Calculated properties

r2SCAN+rVV10 predicts that the etch step (*Si)3Si(CH3) + H2O(g) → (*Si)2Si(CH3)(OH) + *SiH (H2O breaking the Si-Si back bond) on hydrogen-terminated silicon (111) with one Si-H bond per top-layer atom (1.15 nm² cell) has a Si-O distance at the transition state (a bond that the reaction forms) of 1.84 Å, a Si-H distance at the transition state (a bond that the reaction forms) of 1.88 Å, a scissile O–H bond length in the transition structure of 1.08 angstrom, a TS bond distance of the Si–Si bond cleaved in the reaction of 3.22 angstrom and a TS imaginary frequency (lower bound) of 269 cm-1.
r2SCAN+rVV10 gives the etch step (*GeH)(*Si)2Si(OH) + H2O(g) → (*GeH)(*Si)Si(OH)2 + *SiH (H2O breaking the Si-Si back bond) on hydrogen-passivated Si0.5Ge0.5(100)-2×1 surface with a single H bonded to every dimer atom (at the Si that starts bonded to O at 1.66, Si at 2.35, Si at 2.36 and Ge at 2.47 Å, whose 2.36 Å bond breaks, 1.22 nm² cell) (remark: one random arrangement of the alloy) a Si-O distance at the transition state (a bond that the reaction forms) of 1.83 Å, a Si-H distance at the transition state (a bond that the reaction forms) of 2.04 Å, a scissile O–H bond length in the transition structure of 1.05 angstrom, a TS bond distance of the Si–Si bond cleaved in the reaction of 3.12 angstrom and a TS imaginary frequency (lower bound) of 242 cm-1.